First-principles data

NaMo₂O₄ (P-1, No. 2), spin polarization neglected by HSE06 → volume 12.2 A^3/atom
CdI2-type silicon disulfide (P-3m1, No. 164) by HSE06 → theoretical lowest direct bandgap 2.86 eV
Sc₂Si₃ (P6/mmm, No. 191) by r2SCAN → imaginary part of the interband dielectric function averaged over 800–2500 nm 28.3, spectrally averaged (700–1350 nm) volume-normalised absorption of a small nanosphere in water 5.4 μm² per μm³, spectrally averaged (400–700 nm) volume-normalised absorption of a small nanosphere in water 11.8 μm² per μm³
K₇BaHfNb₇O₂₄ (R3m, No. 160) by r2SCAN → volume 13.2 A^3/atom